First-principles data

## C24H24Cu2N6O12 [P-1]
r²SCAN+rVV10 shifted to the HSE06 gap results
refractive index in the long-wavelength limit: 1.77
high-frequency dielectric constant ε∞: 3.12
n at 589 nm: 1.80
birefringence in the long-wavelength limit: 0.425
optical birefringence at 589 nm: 0.468
Abbe number (νd): 28

## GdYH₂Br₄ [P-6m2, No. 187]
r²SCAN+rVV10 shifted to the HSE06 gap results
refractive index in the long-wavelength limit: 2.03
high-frequency dielectric constant ε∞: 4.10
n at 589 nm: 2.07
birefringence in the long-wavelength limit: 0.064
optical birefringence at 589 nm: 0.074
Abbe number (νd): 31

## TiSnF₆ [Fm-3m, No. 225]
r²SCAN shifted to the HSE06 gap results
refractive index in the long-wavelength limit: 1.61
high-frequency dielectric constant ε∞: 2.58
n at 589 nm: 1.64
Abbe number (νd): 25
photon energy hν at the 1 per micron onset of direct absorption: 4.22 eV
calculated optical absorption onset relative to Eg: 0.30 eV

## C26H31NO4 [P1]
r²SCAN+rVV10 shifted to the HSE06 gap results
refractive index in the long-wavelength limit: 1.71
high-frequency dielectric constant ε∞: 2.93
n at 589 nm: 1.75
birefringence in the long-wavelength limit: 0.139
optical birefringence at 589 nm: 0.157
Abbe number (νd): 30

## Eu2SiSe4 [P21/m]
r²SCAN+rVV10 shifted to the HSE06 gap results
refractive index in the long-wavelength limit: 2.42
high-frequency dielectric constant ε∞: 5.83
n at 589 nm: 2.66
birefringence in the long-wavelength limit: 0.139
optical birefringence at 589 nm: 0.321
photon energy hν at the 1 per micron onset of direct absorption: 1.96 eV

## RbKRuF₆ [P312, No. 149]
r²SCAN shifted to the HSE06 gap results
refractive index in the long-wavelength limit: 1.46
high-frequency dielectric constant ε∞: 2.12
n at 589 nm: 1.47
birefringence in the long-wavelength limit: 0.016
optical birefringence at 589 nm: 0.018
photon energy hν at the 1 per micron onset of direct absorption: 2.60 eV

## RbSi3As3 [Pbam]
r²SCAN+rVV10 shifted to the HSE06 gap results
refractive index in the long-wavelength limit: 2.85
high-frequency dielectric constant ε∞: 8.11
n at 589 nm: 3.24
birefringence in the long-wavelength limit: 0.293
optical birefringence at 589 nm: 0.410
photon energy hν at the 1 per micron onset of direct absorption: 2.02 eV

## MgV₂O₂F₆ [C2, No. 5]
r²SCAN+U shifted to the HSE06 gap results
refractive index in the long-wavelength limit: 1.74
high-frequency dielectric constant ε∞: 3.03
n at 589 nm: 1.80
birefringence in the long-wavelength limit: 0.302
optical birefringence at 589 nm: 0.369
Abbe number (νd): 14

## Cs₂SiCl₅F [I4mm, No. 107]
r²SCAN+rVV10 shifted to the HSE06 gap results
refractive index in the long-wavelength limit: 1.67
high-frequency dielectric constant ε∞: 2.79
n at 589 nm: 1.69
birefringence in the long-wavelength limit: 0.019
optical birefringence at 589 nm: 0.021
Abbe number (νd): 52

## SnSiO₃ [R-3, No. 148]
r²SCAN+rVV10 shifted to the HSE06 gap results
refractive index in the long-wavelength limit: 2.05
high-frequency dielectric constant ε∞: 4.20
n at 589 nm: 2.13
birefringence in the long-wavelength limit: 0.068
optical birefringence at 589 nm: 0.099
photon energy hν at the 1 per micron onset of direct absorption: 3.90 eV

## Ga₄SnTe₇ [Pc, No. 7]
r²SCAN+rVV10 shifted to the HSE06 gap results
refractive index in the long-wavelength limit: 3.02
high-frequency dielectric constant ε∞: 9.09
n at 589 nm: 3.62
birefringence in the long-wavelength limit: 0.109
optical birefringence at 589 nm: 0.314
photon energy hν at the 1 per micron onset of direct absorption: 1.88 eV

## Rb₆H₅I [C2/m, No. 12]
r²SCAN+rVV10 shifted to the HSE06 gap results
refractive index in the long-wavelength limit: 1.63
high-frequency dielectric constant ε∞: 2.67
n at 589 nm: 1.68
birefringence in the long-wavelength limit: 0.004
optical birefringence at 589 nm: 0.005
Abbe number (νd): 19